r2SCAN+rVV10 predicts that Sn2MnSbS5 (No. 36) has a largest sphere-integrated spin magnetic moment of 3.50 μ_B and an energy of the most stable non-altermagnetic spin configuration with respect to the most stable altermagnetic one of -22 meV per magnetic atom.
r2SCAN+U predicts that FeVAsO6 (P42nm) has a largest sphere-integrated spin magnetic moment of 3.97 μ_B and an energy of the most stable non-altermagnetic spin configuration with respect to the most stable altermagnetic one of -12 meV per magnetic atom.
r2SCAN gives 6H-perovskite Ir2Ba3LiO9 a largest sphere-integrated spin magnetic moment of 0.79 μ_B and an energy of the most stable non-altermagnetic spin configuration with respect to the most stable altermagnetic one of -5.3 meV per magnetic atom.
r2SCAN predicts that Mn4Se3S2 (C2/m) has a largest sphere-integrated spin magnetic moment of 4.05 μ_B.
r2SCAN predicts that Pd2Rh3V3 (No. 71) has a largest sphere-integrated spin magnetic moment of 1.26 μ_B.
r2SCAN predicts that InPdCe (No. 189) has a largest sphere-integrated spin magnetic moment of 0.95 μ_B.
r2SCAN predicts that Fe2Zr3Sc2 (No. 12) has a largest sphere-integrated spin magnetic moment of 1.56 μ_B.
r2SCAN predicts that Mn4HfSc (No. 216) has a largest sphere-integrated spin magnetic moment of 3.08 μ_B, an average spin splitting within 1 eV below the valence band maximum of 0.202 eV, a mean spin-splitting energy over the first 1 eV of the unoccupied bands of 0.12 eV, a max. current spin polarization P_max of 23 % and an energy of the most stable non-altermagnetic spin configuration with respect to the most stable altermagnetic one of 9.2 meV per magnetic atom.
Experiment gives KNiF3 (Pm-3m) an ordered moment of 2.2 μB (cubic, for Ni, 4.2 K). r2SCAN+U predicts that perovskite potassium trifluoronickelate (No. 221) has a largest sphere-integrated spin magnetic moment of 1.74 μ_B.
r2SCAN+U predicts that MnSnO4 (I41md) has a largest sphere-integrated spin magnetic moment of 2.62 μ_B and an energy of the most stable non-altermagnetic spin configuration with respect to the most stable altermagnetic one of -2.9 meV per magnetic atom.
r2SCAN predicts that CrAuGeSe3 (No. 63) has a largest sphere-integrated spin magnetic moment of 2.93 μ_B and an energy of the most stable non-altermagnetic spin configuration with respect to the most stable altermagnetic one of -1.2 meV per magnetic atom.
r2SCAN gives Na2Tl2MnO6 (C2/m) a largest sphere-integrated spin magnetic moment of 2.56 μ_B.